Simulation summary

rhombohedral Ba₂MgB₂O₆ (R3̄m, No. 166); HSE06 hybrid DFT; computed Eg (direct) 6.636 eV
tetragonal InAlP₂ (P4̄m2, No. 115), +0.5% biaxial strain in the (110) plane; SevenNet-l3i5 (machine-learned potential); volume per atom 23.7 Å³ per atom